r2SCAN gives Ti impurity at the Σ5 (210)[001] symmetric tilt grain boundary in face-centered cubic Ir (substituting for Ir 1.8 Å from the boundary plane, one solute atom per 0.83 nm²) (remark: this method missed its lab check) an energy change on moving the solute from a substitutional site in bulk Ir to the segregation site of 0.04 eV.